With DFT-PBEsol, we obtain for a neutral C vacancy (site 1 of 2) in Ge6C (R3m) (42-atom cell, C-rich) a formation enthalpy of -2.29 eV.
Calculations on the (110) surface of Cs3BAs2 (C2/c) (13.5 Å film) with DFT-HSE06 yield an ionization potential of 2.78 eV.
With TASK, we obtain for a Ge_{Nb} center in tetragonal perovskite KNbO₃ (sublattice concentration 1/8) a net spin magnetic moment per cell of 0.999 Bohr magnetons and a maximum spin magnetic moment on a single atom of 0.177 Bohr magnetons.
With DFT-HSE06, we obtain for an Au_{Al} center in Ti₃AlC₂ MAX phase (with 25% gold) a N(E) within ~0.4 eV of E_F of 0.270 states/eV per atom.
With DFT-PBEsol, we obtain for a H_{O} center in Bi₂O₂Te (I4/mmm) (with 25% hydrogen) an a-axis lattice constant of 3.981 Å, a c-axis lattice parameter of 12.48 Å, an average distance from the dopant site to its 4 nearest neighbors of 2.381 Å and an atomic volume change ΔΩ/Ω_0 of -0.487 %.
With DFT-PBEsol, we obtain for an AgSnCrSe₃(110) slab (Cmcm) (slab thickness = 10.8 Å) a work function of 4.87 eV.
Calculations on a Cs₄Cl₃Br(100) slab (I4/mmm) (slab thickness = 3.5 Å) with DFT-PBEsol yield an ionization potential of 5.47 eV.
With r²SCAN+rVV10, we obtain for an Au_{Pt} center (11-fold site) in MnPt₅P (P4/mmm) (sublattice concentration 1/20) (remark: doubtful) a net spin magnetic moment per cell of 19.12 Bohr magnetons.